Calculated properties

GaAs(110) (F-43m) with a Na(110) (Im-3m) overlayer; r²SCAN+rVV10 with HSE06 band edges (remark: this method failed a lab check: a barrier's change between two metals on one substrate); Ec − EF at the interface 1.03 eV; EF − Ev at the interface 0.28 eV
amorphous P0.8Y0.2O2.3 deposited on 3C-SiC; r²SCAN with hybrid band edges (remark: a learned potential made the glass; this method failed its lab check); conduction-band offset ΔEc (P0.8Y0.2O2.3 relative to 3C-SiC) 3.968 eV; valence-band offset ΔEv (hole barrier) 3.085 eV